Calculated properties

hexagonal GaN, hydrogen interstitial next to indium on the gallium site, most stable geometry for each charge state / DFT-HSE06 (remark: not checked against measurements) / shift of the defect formation energy on -1.5% hydrostatic volume change, q = +1, Fermi level pinned at the valence band maximum 197 meV / shift of the defect formation energy on +1.5% hydrostatic volume change, q = +1, Fermi level pinned at the valence band maximum -191 meV / change in defect formation energy at -2% biaxial strain in the (001) plane for charge state +1, with the Fermi level at the VBM 429 meV / change in defect formation energy at +2% biaxial strain in the (001) plane for charge state +1, with the Fermi level at the VBM -285 meV / ΔE_form (-1% strain, uniaxial stress ∥ [100], q = +1, EF at VBM, most stable orientation) 92 meV / ΔE_form (+1% strain, uniaxial stress ∥ [100], q = +1, EF at VBM, most stable orientation) -69 meV